DFT results

AgCu8 [C2/m]; EAM (force field); VRH shear modulus G: 22.22 GPa; VRH Young's modulus: 62.59 GPa; energy difference ΔE with respect to the I4/mmm phase: 9.69 meV/atom; νH: 0.408; longitudinal sound velocity vl (polycrystalline): 3.979 km/s; transverse wave speed cT in a polycrystalline solid: 1.567 km/s
Tl2MnGeTe4 [I-42m]; HSE06; VRH shear modulus G: 10.92 GPa; VRH Young's modulus: 27.98 GPa; maximum local spin moment: 4.628 μ_B; νH: 0.281; longitudinal sound velocity vl (polycrystalline): 2.308 km/s; transverse wave speed cT in a polycrystalline solid: 1.275 km/s